Calculated properties

According to r2SCAN + transition-state theory with r2SCAN vibrations, a single osmium atom adsorbed on the aluminum-terminated (100) face of OsAl in the CsCl structure (unreconstructed, termination with the lowest surface energy) (remark: this method missed its lab check on pure metals' adatoms; uses lower magnetic states in which it wasn't relaxed) has a log10 D_defect (cm²/s) at 300 °C of -17.1, a decimal logarithm of the thickness-weighted surface mass diffusivity δD in cm³/s at 100 °C in the stoichiometric crystal of -62.2, a decimal logarithm of the thickness-weighted surface mass diffusivity δD in cm³/s at 300 °C in the stoichiometric crystal of -43.1 and a decimal logarithm of the thickness-weighted surface mass diffusivity δD in cm³/s at 400 °C in the stoichiometric crystal of -37.8. At the r2SCAN + Boltzmann transport with a constant mean free path level, NiAs-type BiRh (r2SCAN lattice parameters and atomic positions) (remark: this method missed its lab check; the lattice has imaginary phonons at 295 K in one or more functionals; the mean Hall coefficient's sign depends on the scattering that is assumed; the bands' parts of the mean Hall coefficient nearly cancel, so unequal scattering could change even its sign) shows a weak-field ordinary Hall coefficient at 295 K with the magnetic field along the a axis of -0.246 ×10⁻¹⁰ m³/C, a low-field ordinary RH (295 K, H ∥ c) of 0.359 ×10⁻¹⁰ m³/C and a directionally averaged low-field Hall coefficient R0 at T = 295 K of -0.044 ×10⁻¹⁰ m³/C. According to transition-state theory on ωB97M-V//r2SCAN+rVV10, TiCl4 adsorbed on methyl-terminated amorphous SiO2 with residual OH (2.8 Si-CH3 and 1.4 OH per nm²), a model of SiOCH (1.45 nm² slab cell, gas phase at 10 Pa) (remark: not checked against measurements; one patch of a glass that a learned potential made; the slab may have a lower form) has a log10 θeq of the intact molecule at 250 °C, neglecting reactions of -7.7. At the transition-state theory on rev-vdW-DF2//r2SCAN+rVV10 (no better than guessing on published processes) level, the initial uptake of SiH2I2 with no inhibitor on bare TiN(100) surface relative to an amorphous Si3N4 surface with NH2 and NH densities of 4.3 and 4.3 nm⁻² (precursor supplied at 10 Pa) (remark: this method missed its lab check on sticking probabilities; first steps on ideal surfaces, not a film's selectivity; one patch of a glass that a learned potential made; the limits are for a further step that takes 1 s or no time; the slab has a lower form; this approach missed its lab check on selectivity; uptake on TiN(100) may be too high) shows a lower bound on log₁₀(r_TiN(100)/r_Si3N4) at 400 °C of 1.2, a lower bound on log₁₀(r_TiN(100)/r_Si3N4) at 550 °C of -1.0, an upper limit of the base-10 logarithm of the uptake rate on TiN(100) relative to Si3N4 at 400 °C of 3.1 and an upper limit of the base-10 logarithm of the uptake rate on TiN(100) relative to Si3N4 at 550 °C of 3.5. At the B2GP-PLYP-D3(BJ)//ωB97X-D3(BJ) level, the formation of the Al(CF3)Cl⁺/Cl⁻ ion pair (cation rearranged) in electron collisions with free Al(CF3)Cl2 molecules (remark: not checked against measurements) shows a thermochemical onset at 0 K of 7.80 eV. According to PBEsol on r2SCAN geometries, the model's only Hf atom bonded to five O and two W in the orthorhombic Hf0.5Zr0.5O2 in a stack of orthorhombic Hf0.5Zr0.5O2 between W(001) electrodes (remark: atoms' shifts narrowly missed their lab check; one small model of the interface; the shift's zero is unsure by a few tenths of an eV; the frozen core made Hf's shifts 21% too large in test molecules) has an initial-state Hf 4f binding-energy shift (relative to the mean line 3 to 5.5 Å from the metal in the orthorhombic Hf0.5Zr0.5O2) of -0.60 eV. At the PBEsol level, the [011]-oriented step edge on the aluminum-terminated (100) face of AlRu (Pm-3m, #221) (unreconstructed, one layer high, from the vicinal (2 -1 1) surface with terraces 4.2 Å wide, third lowest-energy edge termination in PBEsol at midway chemical potentials, whose least coordinated atom is Ru with 8 neighbours, with 1 fewer Al atom per period than the crystal and its terraces would have) (remark: such dipoles came out smaller than the few measured ones) shows a step-induced dipole moment μ per edge repeat (μ > 0 lowers the work function) of -0.807 D. According to r2SCAN, C in an interstitial position in HfO4Zr (Pc, #7) (alloy with ordered site occupancies, in the most stable geometry found along its diffusion pathway) (remark: a rival form or path lies close; not checked against measurements) has a minimum principal component of the elastic dipole tensor, charge state -2, Fermi level at the valence band maximum (positive for expansion) of 6.4 eV, an intermediate principal value of the elastic dipole tensor (positive = expansive) for charge state -2, Fermi level at the VBM of 19.2 eV and a maximum principal elastic dipole, charge -2, EF − E_VBM = 0 (positive for expansion) of 22.0 eV.